Calculated properties

RPBE on r2SCAN geometries predicts that W in solid solution in iridium oxide (IrO₂) [P4₂/mnm] (chemical-potential range limited by precipitation of the pure elements or by vacancies forming spontaneously, without other compounds as competing phases) (remark: the same calculation in r2SCAN missed its lab check; this route is in doubt) has an activation energy for Ir-vacancy-mediated diffusion at equilibrium under Ir-rich conditions, referenced to the most stable site of 5.44 eV and an activation energy for Ir-vacancy-mediated diffusion at equilibrium under O-rich conditions, referenced to the most stable site of 3.62 eV.